compound; space group; case; method; remark; result
gas-phase dissociative electron attachment e⁻ + InBr3(NHMe2) → InBr2(NHMe2)⁻ + Br; -; -; PBE0-D3(BJ)//ωB97X-D3(BJ); not checked against measurements; thermochemical threshold energy at 0 K 0.82 eV
O vacancy whose neighbors include 2 N in place of 2 O, near the interface of a-Al₂O₃ on a-InGaZnO₄; -; d_int = 6.4 Å (in a-InGaZnO₄, from interface #1); HISS; "one site in one model; a metastable level in HSE06; the glass itself may hold the carrier; includes a wider rearrangement of the stack; the same calculation in HSE06 missed its lab check"; transition level above valence band of amorphous InGaZnO4 (+2/+1) 2.87 eV
beta-silicon nitride; -; magnesium–oxygen defect pair (MgSi–ON), charge +1, spin 1, on the N site with 3 Si at a mean 1.74 Å, about C1 symmetry, nucleus: Si with 4 N at 1.72 to 1.74 Å, 4.11 Å from the atom with the most spin, mean of 2 alike; DD-PBE0 on HSE06 geometries; the isotropic part lacks core polarization; "isotropic ²⁹Si hyperfine coupling a 13.7 MHz; axial ²⁹Si hyperfine coupling b (A∥ = a + 2b) 0.12 MHz"
Ta-doped Σ9 (221)[1-10] symmetric tilt grain boundary in bcc Mo; -; X_Mo substitutional at the GB, distance to GB plane 2.7 Å, one X atom per 0.89 nm²; r²SCAN; this method missed its lab check; segregation energy from a substitutional site in bulk Mo (negative if bound) 0.04 eV
gaseous Cu(PMe3); -; name: (trimethylphosphine)copper; binary-encounter-Bethe (BEB) theory on Hartree-Fock orbitals with an ωB97M-V threshold; "not checked against measurements; Hartree-Fock's electronic state may differ from DFT's"; "total electron-impact ionization cross section at 8 eV 1.75 Å²; total electron-impact ionization cross section at 10 eV 2.57 Å²; total electron-impact ionization cross section at 12 eV 3.24 Å²; total electron-impact ionization cross section at 15 eV 4.32 Å²; total electron-impact ionization cross section at 20 eV 6.96 Å²; total electron-impact ionization cross section at 30 eV 11.1 Å²"
surface dissociation step CH₂* + * → CH* + H* on Al/Co-terminated CoAl(110); -; -; harmonic transition-state theory on r2SCAN+rVV10//rev-vdW-DF2; "the same calculation in rev-vdW-DF2 missed its lab check on barriers; the slab's lower magnetic state isn't used"; "log10 of the forward rate constant in s⁻¹ (200 °C) 12.8; log10 of the forward rate constant in s⁻¹ (300 °C) 12.8; log10 of the forward rate constant in s⁻¹ (400 °C) 12.9; log10 of the backward rate constant in s⁻¹ (300 °C, per site at unit coverages) 6.9"
iridium (Ir); -; (111) single crystal, in-plane transport perpendicular to [10-1], fully diffuse surface scattering (p = 0); r2SCAN + a Boltzmann size-effect model; -; "thin-film resistivity at 295 K (5 nm thick) 7.08 μΩ cm; thin-film resistivity at 295 K (10 nm thick) 5.97 μΩ cm; thin-film resistivity at 295 K (20 nm thick) 5.32 μΩ cm"
gallium nitride (GaN); -; substitutional potassium impurity at the gallium site (KGa), charge-state-specific ground-state geometry; HSE06; "the spin is unsure; not checked against measurements"; "transition level above the valence band top at a hydrostatic volume change of -1.5% (0/-1) 1.187 eV; transition level above the valence band top at a hydrostatic volume change of +1.5% (0/-1) 1.190 eV; transition level above the valence band top at -2% biaxial strain in the (001) plane (0/-1) 1.144 eV; transition level above the valence band top at +2% biaxial strain in the (001) plane (0/-1) 1.079 eV; transition level above the valence band top at -1% strain under uniaxial stress along [100] in the most favourable orientation (0/-1) 1.140 eV; transition level above the valence band top at +1% strain under uniaxial stress along [100] in the most favourable orientation (0/-1) 1.158 eV"
TiN(111) with a complete O monolayer at the would-be N positions and 1/3 ML of H bound to O; -; "surface O atom (bonded to 3 Ti, and to Hf of the adsorbate; 0.2 Å above the adsorbate-free surface's top heavy atom) beside intact adsorbed HfBr4, adsorbed at an areal density of 1.08/nm²"; r2SCAN on r2SCAN+rVV10 geometries; an idealized termination; "Bader charge of O (ground state) -1.34 e; Bader charge of O (with the core hole, counting its charge) -0.84 e"
lone Cu adatom on an Bi-doped Cu(111) surface (1/4 of top-layer sites substituted); -; -; r2SCAN+rVV10; the added element's arrangement is assumed; "distance to the nearest Cu atom (at its lowest site) 2.39 Å; height above the clean surface's outermost atom (at its lowest site) 0.81 Å; Bader charge (at its lowest site) 0.03 e; magnitude of its Hirshfeld spin moment (at its lowest site) 0.00 μB"
monoclinic ZrO₂(-111), hydroxylated (4.5 bridging OH per nm²); -; reaction HfCp2Me2 → Hf(C5H5)2Me* + Me* (HfCp2Me2 = bis(cyclopentadienyl)dimethylhafnium), A = 1.33 nm², P = 10 Pa; transition-state theory on optB88-vdW//r2SCAN+rVV10; "r2SCAN+rVV10 missed its lab check on sticking probabilities; a lower path may exist; includes a rearrangement of the surface; with estimated vibrations"; log10 of the rate constant of the reaction from the adsorbed state in s⁻¹ (250 °C) 6.6
gaseous WCl5(NCO); -; name: pentachloro(isocyanato)tungsten; ωB97X-D3(BJ); -; zero-point energy 0.560 eV
Rh; Fm-3m; -; r²SCAN; not checked against measurements; bulk ballistic conductance per area at 300 K (along [001]) 2.38 ×10¹⁵ S/m²
beta-gallium oxide; C2/m; interstitial iron atom (Feᵢ), q = +1, S = 3/2, without phonon–carrier scattering, n_def = 1×10²⁰ cm⁻³; HSE06 (partly with r2SCAN force constants) + T-matrix and Boltzmann transport; "the same calculation in r2SCAN missed its lab check on dopants that give free carriers; the defect's scattering is probably a little low; leaves out scattering by the defect's spin or reorientation; rough, as an atom is too loosely held to be harmonic"; "mean phonon-defect scattering rate from the force-constant change alone (1.5 THz) 2.7 ns⁻¹; mean phonon-defect scattering rate from the force-constant change alone (2 THz) 24 ns⁻¹; mean phonon-defect scattering rate from the force-constant change alone (3 THz) 93 ns⁻¹; mean phonon-defect scattering rate from the force-constant change alone (4 THz) 93 ns⁻¹; mean phonon-defect scattering rate from the force-constant change alone (6 THz) 100 ns⁻¹"
Cu_Co substitutional defect at the coincidence-site interface of B20-type CoSi(001) and Ti-terminated TiN(111); -; substitutional solute on the Co sublattice at 1.9 Å from the interfacial plane, 1.15 nm² per solute, 6:15 supercell matching, rotation 0°, in-plane strain in TiN of 1.5% and -2.4%; r²SCAN; "not checked against measurements; an idealized interface, with no sites tried inside the TiN; the host has moments that may be an artifact; the interface was relaxed in a higher electronic state"; segregation energy from a substitutional site in bulk CoSi (negative if bound) -0.38 eV
gas-phase dissociative electron attachment e⁻ + GeMe3(SiMe3) → GeMe2(SiMe3)⁻ + CH3; -; -; B2GP-PLYP-D3(BJ)//ωB97X-D3(BJ); not checked against measurements; thermochemical threshold energy at 0 K 1.93 eV
wurtzite cadmium selenide; P6₃mc; substitutional carbon impurity at the selenium site (CSe); r2SCAN+rVV10 with HSE06 band edges; "spin-orbit coupling matters here, and is left out; a charge may not be stable"; "transition level above valence band (+3/+2) 0.01 eV; transition level below conduction band (+3/+2) 1.57 eV; transition level above valence band (+2/0) 0.25 eV; transition level below conduction band (+2/0) 1.33 eV; transition level above valence band (-1/-2) 1.51 eV; transition level below conduction band (-1/-2) 0.08 eV"
bare CoSi₂(111) slab whose topmost trilayer is Si–Co–Si; -; N atom (bonded to 2 C and Sn) of intact adsorbed Sn(NMe2)4, adsorbed at an areal density of 0.91/nm²; RPBE ΔSCF on r2SCAN+rVV10 geometries; "its lab check passed, but had no case like this; partly dissociated, with a bond stretched by over 18%; at best metastable, as a reacted form is lower; the hole is probably overscreened in this small cell; a charge-transfer final state, so the main line may lie higher"; core-level N 1s binding energy (from the Fermi level, calibrated to one measured line) 398.18 eV
amorphous InGaZnO4 (cooled at 270 K/ps); -; "O atom (bonded to 1 Ga and 2 Zn; 2.79 Å from the defect) at an O vacancy holding one H (charge +1; as H on metal; the missing O was bonded to 1 In, 1 Ga and 2 Zn; nearest metals Ga at 1.9 Å, In at 2.2 Å, Zn at 2.3 Å, Zn at 2.5 Å and Zn at 3.6 Å)"; HSE06 on r2SCAN geometries; "such values missed their lab check; a learned potential made the glass; includes a lasting rearrangement of the glass; the sign means little, as η is near 1"; quadrupole coupling C_Q of ¹⁷O -5.18 MHz
gas-phase reaction Zr(NHiPr)(NMe2)3 → Zr(NMe2)3 + NHiPr; -; -; CCSD(T)//PBE0-D3(BJ); not checked against measurements; bond dissociation enthalpy at 298 K 398.0 kJ/mol
bare (0001)-oriented cobalt surface; -; "surface Co atom (bonded to H and 9 Co, and to S of the adsorbate; 0.2 Å above the adsorbate-free surface's top heavy atom; one of 2 alike) beside reacted H2S (split into S (on Co) and 2 × H (on Co)), adsorbed at an areal density of 1.19/nm²"; RPBE ΔSCF on r2SCAN+rVV10 geometries; "other products may be lower; about the mean of a spin-split line"; core-level Co 2p3/2 binding-energy shift (relative to the substrate's own line) -0.09 eV
wurtzite-type CoO(0001) surface with a bridging OH coverage of 5.7 nm⁻² (model of the native oxide of Co); -; "reaction Hacac → acac* + H* (by O-H scission; Hacac = acetylacetone (enol)), A = 1.40 nm², P = 10 Pa"; transition-state theory on HSE06-D3(BJ)//r2SCAN+rVV10; "r2SCAN+rVV10 missed its lab check on sticking probabilities; a higher saddle may lie on the way; the product can fall back, so it assumes a further step that takes 1 s; the saddle may be that of another motion"; "log10 of the net rate per site in s⁻¹, ignoring competing reactions (150 °C) 4.4; log10 of the net rate per site in s⁻¹, ignoring competing reactions (250 °C) 2.6; log10 of the net rate per site in s⁻¹, ignoring competing reactions (350 °C) 0.0; log10 of the net rate per site in s⁻¹, ignoring competing reactions (450 °C) -1.9"
intermediate in the gas-phase exchange of ligands between AlH(CH₃)₂ and BH₃ to give AlH₂(CH₃) and BH₂CH₃; -; spin multiplicity 1, containing both the breaking and the forming bonds; ωB97X-D3(BJ); -; "B-C distance (bond that the reaction forms) 1.70 Å; B-C Mayer bond order (bond that the reaction forms) 0.82"
the gas-phase dissociation CH3OO⁺ → OCH3⁺ (rearranged) + O; -; parent molecule: methylperoxyl radical; ωB97M-V//ωB97X-D3(BJ); "not checked against measurements; the ion is at best metastable"; dissociation energy at 0 K -0.33 eV
anatase TiO₂(101) without adsorbates; -; reaction Ti(OCH3)3* + CH3OH(g) → Ti(OCH3)4* + H* (on O) at a top Ti atom (originally bonded to 5 O), 1.55 nm² slab cell; rev-vdW-DF2//r2SCAN+rVV10; "not checked against measurements; a state may be metastable"; reaction energy of the ligand's uptake -0.45 eV
B-tantalum pentoxide; -; substitutional aluminum impurity at the tantalum site (AlTa); DD-RSH-CAM; -; emission width at 300 K (electron capture at charge -1) 0.88 eV
bare GaAs(111)B surface in its (2×2) phase; -; reaction PH3(g) → PH2* + H* (dissociative adsorption) at two atoms of one trimer (bare As and bare As), in-plane supercell area 1.66 nm²; transition-state theory on RPBE//r2SCAN+rVV10; r2SCAN+rVV10 missed its lab check on barriers; "log10 of the rate of crossing the barrier in s⁻¹ (from the gas at 1 Torr, per free site, 400 °C) -10.7; log10 of the rate of crossing the barrier in s⁻¹ (from the gas at 1 Torr, per free site, 550 °C) -8.1; log10 of the rate of crossing the barrier in s⁻¹ (from the gas at 1 Torr, per free site, 700 °C) -6.3"
substrate-free 1L 2H-WSe₂ with one W adatom; -; -; rev-vdW-DF2; "the same atoms are lower as another defect; such values missed their lab check"; "transition level above valence band (0/-1) 1.33 eV; transition level below conduction band (0/-1) 0.27 eV; transition level relative to the vacuum level (0/-1) -3.98 eV; transition level above valence band (-1/-2) 2.02 eV; transition level below conduction band (-1/-2) -0.43 eV; transition level relative to the vacuum level (-1/-2) -3.29 eV"
amorphous InGaZnO_x (In/Ga/Zn molar ratio 5/1/6); -; "O atom (bonded to 2 In and 1 Zn; to 2 In and 2 Zn without the defect; 1.45 Å from the defect) at an O vacancy holding two H (charge +2; as one H on metal and a hydroxyl; the missing O was bonded to 1 In and 3 Zn; nearest metals Zn at 1.8 Å, In at 2.0 Å, Zn at 2.4 Å, Zn at 2.4 Å and In at 3.6 Å)"; r²SCAN; "such values missed their lab check; a learned potential made the glass; includes a lasting rearrangement of the glass"; "quadrupole coupling C_Q of ¹⁷O 2.73 MHz; field-gradient asymmetry η 0.28"
interstitial H near the interface of SiO2 on the polar faces of 4H-SiC; -; 4.7 Å into the 4H-SiC from interface 2, the C face, (000-1), of 4H-SiC against SiO2, bonded to 1 C + 1 Si at charge +1, bonded to 3 Si at charge -1; r²SCAN; "one site in one model; the same calculation in HSE06 missed its lab check"; effective correlation energy U (charge 0) -0.92 eV
reaction Ru(dmbd)* → Ru(CH3C(CH2)C(CH2)CH2)* + H* on Al-terminated RuAl(100); -; dmbd: 2,3-dimethylbutadiene; optB88-vdW//rev-vdW-DF2; "the same calculation in rev-vdW-DF2 missed its lab check; the barrier may be too low, as DFT didn't follow the whole path"; activation barrier from the adsorbed reactant 0.98 eV
dissociative (e,2e) reaction of gas-phase SnH₂(CF₃) leading to neutral SnH(CF₃) and the H⁺ ion; -; -; r2SCAN-D4//ωB97X-D3(BJ); not checked against measurements; thermochemical threshold energy at 0 K 15.62 eV